Calculated properties

Q: What does r²SCAN give for UNi5Ge3 in #62?
A: The states at Fermi level with spin-orbit coupling is 0.72 per eV per atom.

Task: estimate the r²SCAN+rVV10 result for Y6Sb2As3Te in #12.
Answer: states at Fermi level with spin-orbit coupling 0.18 per eV per atom

Task: estimate the r²SCAN result for Zr8Ta in #139.
Answer: states at Fermi level with spin-orbit coupling 1.44 per eV per atom and cohesive energy with spin-orbit coupling 5.68 eV/atom

Task: estimate the r²SCAN result for Ag4AuBi in #51.
Answer: states at Fermi level with spin-orbit coupling 0.26 per eV per atom

Task: estimate the r²SCAN result for IrPtSi in #216.
Answer: states at Fermi level with spin-orbit coupling 0.29 per eV per atom and cohesive energy with spin-orbit coupling 6.09 eV/atom

Q: What does r²SCAN give for AgAu2Zn6 in C2/m?
A: The states at Fermi level with spin-orbit coupling is 0.23 per eV per atom.

Task: estimate the r²SCAN result for CaIrGaAl in C2/m.
Answer: states at Fermi level with spin-orbit coupling 0.46 per eV per atom

Task: estimate the r²SCAN+rVV10 result for AgBiAuTe3 in #11.
Answer: states at Fermi level with spin-orbit coupling 0.45 per eV per atom

Task: estimate the r²SCAN result for Hf9Ni11 in #87.
Answer: states at Fermi level with spin-orbit coupling 0.48 per eV per atom and cohesive energy with spin-orbit coupling 5.65 eV/atom

Q: What does r²SCAN give for BaAu2Zn2In in P-3m1?
A: The states at Fermi level with spin-orbit coupling is 0.42 per eV per atom.

Q: What does r²SCAN+rVV10 give for Tl3Pb2CeTe6 in C2/m?
A: The states at Fermi level with spin-orbit coupling is 0.63 per eV per atom.

Q: What does r²SCAN give for Rh2SnSb in Pmn21?
A: The states at Fermi level with spin-orbit coupling is 0.17 per eV per atom.

Q: What does r²SCAN give for TaFe4Ru in #216?
A: The states at Fermi level with spin-orbit coupling is 0.78 per eV per atom and the cohesive energy with spin-orbit coupling is 5.40 eV/atom.

Q: What does r²SCAN+rVV10 give for Tl2AgPbBr6 in #14?
A: The states at Fermi level with spin-orbit coupling is 0.24 per eV per atom.

Q: What does r²SCAN give for Nb2Ni2Sn in #65?
A: The states at Fermi level with spin-orbit coupling is 0.59 per eV per atom.

Q: What does r²SCAN give for HfCrAl in #38?
A: The states at Fermi level with spin-orbit coupling is 0.65 per eV per atom and the cohesive energy with spin-orbit coupling is 4.62 eV/atom.

Task: estimate the r²SCAN result for Ca2Pd3CuSn4 in #115.
Answer: states at Fermi level with spin-orbit coupling 0.41 per eV per atom

Q: What does r²SCAN give for K4NaPu3O8 in #166?
A: The states at Fermi level with spin-orbit coupling is 0.53 per eV per atom.

Q: What does r²SCAN give for Sc8HfZr2 in #12?
A: The states at Fermi level with spin-orbit coupling is 1.32 per eV per atom and the cohesive energy with spin-orbit coupling is 4.41 eV/atom.

Q: What does r²SCAN give for NiSnGe in #62?
A: The states at Fermi level with spin-orbit coupling is 0.37 per eV per atom.

Task: estimate the r²SCAN result for EuAuGe in #44.
Answer: states at Fermi level with spin-orbit coupling 0.58 per eV per atom

Task: estimate the r²SCAN result for SrMg2Ir2B in P4/mmm.
Answer: states at Fermi level with spin-orbit coupling 0.47 per eV per atom

Task: estimate the r²SCAN+rVV10 result for CaSn3Te4 in #139.
Answer: states at Fermi level with spin-orbit coupling 0.001 per eV per atom

Q: What does r²SCAN give for Hf5Ru4In in #123?
A: The states at Fermi level with spin-orbit coupling is 0.33 per eV per atom.

Q: What does r²SCAN give for HfRh2Si2 in #139?
A: The states at Fermi level with spin-orbit coupling is 0.33 per eV per atom and the cohesive energy with spin-orbit coupling is 6.13 eV/atom.

Task: estimate the r²SCAN result for Ba8PdAu4 in #166.
Answer: states at Fermi level with spin-orbit coupling 0.69 per eV per atom

Task: estimate the r²SCAN result for Pa3Hg in #123.
Answer: states at Fermi level with spin-orbit coupling 1.66 per eV per atom

Q: What does r²SCAN give for Ni6Rh2Pt in #12?
A: The states at Fermi level with spin-orbit coupling is 1.09 per eV per atom and the cohesive energy with spin-orbit coupling is 4.80 eV/atom.

Task: estimate the r²SCAN result for LaRhIr2Al4 in #166.
Answer: states at Fermi level with spin-orbit coupling 0.36 per eV per atom and cohesive energy with spin-orbit coupling 5.47 eV/atom

Q: What does r²SCAN give for Y4Pt in #87?
A: The states at Fermi level with spin-orbit coupling is 0.56 per eV per atom and the cohesive energy with spin-orbit coupling is 4.82 eV/atom.

Q: What does r²SCAN give for Zr2Ir4Zn3 in #12?
A: The states at Fermi level with spin-orbit coupling is 0.40 per eV per atom and the cohesive energy with spin-orbit coupling is 5.17 eV/atom.

Q: What does r²SCAN give for Au7Zn2Ga2 in #12?
A: The states at Fermi level with spin-orbit coupling is 0.27 per eV per atom.